DFT results

rock-salt sodium fluoride (Fm-3m); r2SCAN+D3(BJ) (remark: doubtful: it includes the strain energy of another functional's geometry); enthalpy of formation -3.04 eV atom⁻¹; vs lab value: formation enthalpy -135.94 kcal/mol (298 K)
Ge2ScBi3Se4Te4 (Pmm2); MACE-MPA-0 (machine-learned potential); enthalpy of formation -0.32 eV atom⁻¹
ScNbSe4 (P2/m); PBE+D3(BJ); enthalpy of formation -1.10 eV atom⁻¹
copper chromium disulfide (CuCrS2) (R3m); DFT-PBEsol; enthalpy of formation -0.54 eV atom⁻¹
WZ gallium monoarsenide; PBE+D3(BJ) (remark: doubtful: it includes the strain energy of another functional's geometry); enthalpy of formation -0.31 eV atom⁻¹; vs lab value: GaAs (F-43m): formation enthalpy -17 kcal/mol (298 K)
Ba4Mg2In2Si3Ge (Fmm2); revPBE+D3(BJ) (remark: doubtful: it includes the strain energy of another functional's geometry); enthalpy of formation -0.34 eV atom⁻¹
Tl4Ga4SeSTe6 (Amm2); DFT-PBE; enthalpy of formation -0.41 eV atom⁻¹
VMnP (P4/nmm); MACE-MPA-0 (machine-learned potential); enthalpy of formation -0.68 eV atom⁻¹